| Formula | Case | Functional | Remark | Result |
|---|---|---|---|---|
| pristine TiN(100) | reaction [C4H9S]* + W(CO)6 → [C4H9S]W(CO)5* + CO at a full inhibitor layer of butanethiol (bound by BuSH → C4H9S* + ½ H2; 5.6 per nm²), less one molecule per cell,, surface cell area 1.78 nm², p = 10 Pa | transition-state theory on rev-vdW-DF2//r2SCAN+rVV10 | not checked against measurements; a higher saddle may lie on the way; an unconfirmed saddle; other bonds change too; the reference layer relaxed to a lower form; with estimated vibrations | log10(k_−1/s⁻¹) for the reverse step at 250 °C 4.9 |
| bare W(110) | reaction Mo(MeCp)(CO)2(NO) → O* + C8H7MoNO2* (Mo(MeCp)(CO)2(NO) = dicarbonyl(methylcyclopentadienyl)(nitrosyl)molybdenum) at a full inhibitor layer of bis(dimethylamino)dimethylsilane (bound by SiMe2(NMe2)2 → SiC4H12N* + C2H6N*; 1.3 per nm²), 1.48 nm² cell, gas at 10 Pa | transition-state theory on rev-vdW-DF2//r2SCAN+rVV10 | not checked against measurements; a spectator ligand has slipped on or left its metal; an unconfirmed saddle; the inhibitors move aside, over an unknown barrier; with estimated vibrations | log10(k_−1/s⁻¹) for the reverse step at 250 °C -15.3 |
| OH-terminated amorphous HfO₂ (6.7 OH nm⁻²) | reaction O-H* + HfCl4 → O-HfCl3* + HCl at a full inhibitor layer of bis(dimethylamino)dimethylsilane (bound by SiMe2(NMe2)2 + H* → SiC4H12N* + C2H7N; 1.7 per nm²), surface cell area 1.19 nm², p = 10 Pa | transition-state theory on HSE06-D3(BJ)//r2SCAN+rVV10 | not checked against measurements; one patch of a glass that a learned potential made; other bonds change too; with estimated vibrations | log10(k_−1/s⁻¹) for the reverse step at 250 °C -4.2; −kB d ln k_des/d(1/T) of the gaseous product at 250 °C 0.33 eV; common logarithm of k_des in s⁻¹ for the volatile product at 250 °C 11.1 |
| clean Ru(0001) | reaction HfI4 → HfI3* + I* at a full inhibitor layer of pyridine (bound by pyridine → pyridine*; 2.5 per nm²), surface cell area 1.57 nm², p = 10 Pa | transition-state theory on optB88-vdW//r2SCAN+rVV10 | not checked against measurements; from a constrained structure, not a true saddle; the inhibitors move aside, over an unknown barrier; with estimated vibrations | log10(k_−1/s⁻¹) for the reverse step at 250 °C 11.9; lg(rf / s⁻¹) per site, reverse reaction excluded, T = 250 °C 3.9 |